Simulation summary

HSE06 run on C15H18FeLiN [P-1] finished: calculated Eg^dir = 4.69 eV, calculated band gap in the presence of spin-orbit coupling = 4.69 eV
HSE06 run on Zn3PrAs3 [P63/mmc, no. 194] (remark: 4f levels left out) finished: calculated Eg^dir = 1.17 eV
HSE06 run on KSF5 [Pnma, no. 62] finished: calculated Eg^dir = 6.58 eV, calculated band gap in the presence of spin-orbit coupling = 6.58 eV
HSE06 run on C30H28CuN8O6S2 [P-1, no. 2] finished: calculated Eg^dir = 2.70 eV
r²SCAN+rVV10 run on Pd2FeO6 [P-31m, no. 162] finished: calculated Eg^dir = 0.44 eV
HSE06 run on Zn3P2O8 [P-1, no. 2] finished: calculated Eg^dir = 5.54 eV, calculated band gap in the presence of spin-orbit coupling = 5.28 eV
HSE06 run on Ca3NF3 [Pm-3m] finished: calculated Eg^dir = 3.37 eV, calculated band gap in the presence of spin-orbit coupling = 3.37 eV
r2SCAN run on AuGeP2O8 [C2/m, no. 12] finished: calculated Eg^dir = 0.91 eV, calculated band gap in the presence of spin-orbit coupling = 0.71 eV